Computed values

When ordered TaAs0.5P0.5 (Imm2, No. 44) ((100) in-plane biaxial strain of -0.8%) is calculated with PBEsol, the longest Ta bond length in the first coordination shell is 2.584 Å and the perpendicular strain ε⊥ along the (100) normal is 0.702 %.

We ran PBE on TaNbAsP (Pc, No. 7) ((010) in-plane biaxial strain of +1.6%) and found that its longest Ta bond length in the first coordination shell is 2.655 Å and its perpendicular strain ε⊥ along the (010) normal is -0.646 %.

We ran r2SCAN on TaVO5 (P21/m, No. 11) ((010) in-plane biaxial strain of -1.5%) and found that its longest Ta bond length in the first coordination shell is 2.201 Å and its perpendicular strain ε⊥ along the (010) normal is 1.145 %.

We ran r2SCAN on HfTa2NbO8 (Imm2, No. 44) and found that its longest Ta bond length in the first coordination shell is 2.104 Å.

When Ta3S4 (C2/m, No. 12) (-1% [100] uniaxial strain) is calculated with PBE, the longest Ta bond length in the first coordination shell is 2.840 Å and the average transverse strain is 0.292 %.

When TaVO4 (Cmmm, No. 65) is calculated with PBE, the longest Ta bond length in the first coordination shell is 2.011 Å.

When TaNb5As2P4 (Imm2) (-0.5% uniaxial strain along [001]) is calculated with PBEsol, the longest Ta bond length in the first coordination shell is 2.543 Å and the average transverse strain is 0.135 %.

We ran PBE on Ta2O5 (Cm, No. 8) (-1.6% [001] uniaxial strain) and found that its longest Ta bond length in the first coordination shell is 2.273 Å and its average transverse strain is 0.363 %.

When Ta2Nb2AsP3 (Pmm2, No. 25) is calculated with r2SCAN, the longest Ta bond length in the first coordination shell is 2.610 Å.

We ran r2SCAN on TiTaCoAl3 (Amm2, No. 38) ((010) in-plane biaxial strain of +0.75%) and found that its longest Ta bond length in the first coordination shell is 3.004 Å and its perpendicular strain ε⊥ along the (010) normal is -0.717 %.

We ran PBE on Ta2NbVO10 (Pm) (+1.5% uniaxial strain along [001]) and found that its longest Ta bond length in the first coordination shell is 2.292 Å and its average transverse strain is -0.533 %.

When TaTi3Si4 (Pmmm, No. 47) (pressure: 4.5 GPa) is calculated with r2SCAN, the longest Ta bond length in the first coordination shell is 2.861 Å and the ΔV/V is -2.986 %.

We ran PBE on TiTaSi4 (F222, No. 22) ((001) in-plane biaxial strain of -1.5%) and found that its longest Ta bond length in the first coordination shell is 2.783 Å and its perpendicular strain ε⊥ along the (001) normal is 0.605 %.

We ran PBEsol on YTaO4 (P21, No. 4) ((001) in-plane biaxial strain of -2%) and found that its longest Ta bond length in the first coordination shell is 2.107 Å and its perpendicular strain ε⊥ along the (001) normal is 1.971 %.

We ran r²SCAN+D3(BJ) on TaNb2VO10 (Pm, No. 6) (+1.5% [100] uniaxial strain) and found that its longest Ta bond length in the first coordination shell is 2.165 Å and its average transverse strain is -0.660 %.

When Ti2TaAl3 (Pmmm) (+2% biaxial strain in the (100) plane) is calculated with PBEsol, the longest Ta bond length in the first coordination shell is 2.873 Å and the perpendicular strain ε⊥ along the (100) normal is -0.999 %.

When TiTaGe2Si2 (F222, No. 22) is calculated with LDA, the longest Ta bond length in the first coordination shell is 2.813 Å.

We ran r2SCAN on Ta2NbW3 (Cmmm) (-1% biaxial strain in the (001) plane) and found that its longest Ta bond length in the first coordination shell is 2.795 Å and its perpendicular strain ε⊥ along the (001) normal is 1.284 %.

We ran PBE on HfTaSi (Amm2, No. 38) (+1.5% [010] uniaxial strain) and found that its longest Ta bond length in the first coordination shell is 2.976 Å and its average transverse strain is -0.587 %.

When ZrTa2TiSi4 (Pmmm, No. 47) (pressure: 6 GPa) is calculated with PBEsol, the longest Ta bond length in the first coordination shell is 2.983 Å and the ΔV/V is -3.546 %.

We ran PBE on ordered Ta5Ge1.5Si1.5 (Fmm2, No. 42) (+3% [001] uniaxial strain) and found that its longest Ta bond length in the first coordination shell is 3.552 Å and its average transverse strain is -0.750 %.

When TaVNbCN2 (Amm2) (+3% biaxial strain in the (010) plane) is calculated with r2SCAN, the longest Ta bond length in the first coordination shell is 2.204 Å and the perpendicular strain ε⊥ along the (010) normal is -1.865 %.

We ran PBE on TaRuRhCo (Pmmm) and found that its longest Ta bond length in the first coordination shell is 2.715 Å.

We ran PBE on TaNbV2O10 (Pm, No. 6) (-2% [010] uniaxial strain) and found that its longest Ta bond length in the first coordination shell is 2.284 Å and its average transverse strain is 0.681 %.